r2SCAN+rVV10 predicts that La3Sb2Te (space group Immm) has a magnetic moment per atom of 0.0 μB/atom.